DFT results

BiSbSe₂Te, 2D sheet, bilayer, 180° twist, Se on top of Se | PBEsol+D3 | ionization potential 5.47 eV
BiSbSeTe₂, 2D sheet, 2L, parallel, top-layer Te over bottom-layer Se | LDA | ionization potential 5.17 eV
Sc₂SeTe₂, 2D sheet, 2L, parallel, top-layer Te over bottom-layer Se | PBE+D3(BJ) (remark: doubtful) | ionization potential 5.32 eV
Br₂Ni, 2D sheet, bilayer, one layer rotated by 180°, Br over deeper-lying Br | rSCAN | ionization potential 6.61 eV
BN, 2D sheet, 2L, θ = 180°, N-over-hollow registry | r2SCAN+rVV10 | ionization potential 6.08 eV
MoTe₂, 2D sheet, 2L, θ = 180°, Te atop Mo | optB86b-vdW | ionization potential 5.00 eV
Ge2Sb2S5, sheet, two layers, turned 180°, S over a deeper S | rev-vdW-DF2 | ionization potential 5.57 eV
ordered AlSe₀.₅S₀.₅, 2D sheet | PBE+D3(BJ) (remark: doubtful) | ionization potential 6.08 eV
O₂W, 2D sheet | LDA | ionization potential 6.72 eV
WSTe, sheet | LDA (remark: doubtful) | ionization potential 4.64 eV
Sb2Se2Te, sheet, two layers, parallel, Se over Te | HSE06 (remark: doubtful) | ionization potential 4.61 eV
CdSc₂Se₄, 2D sheet | r2SCAN+rVV10 | ionization potential 5.67 eV
SSeW, 2D sheet, 2L, parallel, top-layer S over bottom-layer W | PBE+D3(BJ) (remark: doubtful) | ionization potential 4.33 eV
Bi₂S₃, 2D sheet, parallel-stacked bilayer, S on top of S | SCAN | ionization potential 6.51 eV
CdCl₂, 2D sheet, bilayer, parallel stacking, Cl above subsurface Cl | HSE03 | ionization potential 8.77 eV
Sb₂SeTe₂, 2D sheet, parallel-stacked bilayer, Te on top of Te | HSE06@PBE (remark: doubtful) | ionization potential 5.33 eV